Calculated properties

When rhombohedral CaIn₄Y₃ (R-3m) is calculated with r2SCAN+rVV10, the density is 6.02 g/cm³, the energy above competing phases is 13 meV/atom, the cohesive energy is 3.83 eV/atom and the states at Fermi level is 0.49 per eV per atom. We ran DFT-HSE06 on Y9U5O28 (P-1) (remark: the magnetic order is undecided) and found that its magnetic moment is 0.02 μB/atom. When tetragonal CaGe₄O₁₂Y₂ (P4/nbm) (element: O) is calculated with BSE on r2SCAN, the depth of the O K edge's first peak under the conduction band by the Bethe-Salpeter equation is 1.3 eV and the linear dichroism of the O K edge is 0.85 Mb. We ran DFT-r2SCAN on rhombohedral Ni₄Ti₃Zn (11-20) (R-3m) and found that its work function is 4.19 eV. We ran DFT-HSE06 on rhombohedral LiPmTe₂ (R-3m) and found that its formation energy is -1.53 eV/atom. We ran DFT-r2SCAN on kesterite Ag2ZnGeS4 (I-4) and found that its bulk modulus is 66 GPa. We ran r2SCAN+U on monoclinic CuMoO₅Zn (C2/m) and found that its volume is 13.8 Å³/atom. We ran DFT-r2SCAN on cubic Ni₄Sb₁₂Sn (Im-3) and found that its spin polarisation of the current, negative for the minority spin is 0.00 %, its lowest plasma frequency of any direction is 3.85 eV, its highest plasma frequency of any direction is 3.85 eV, its resistivity times mean free path is 17.3 10⁻¹⁶ Ω m², its resistivity times mean free path, along the best axis is 17.3 10⁻¹⁶ Ω m² and its resistivity times mean free path, along the worst axis is 17.3 10⁻¹⁶ Ω m².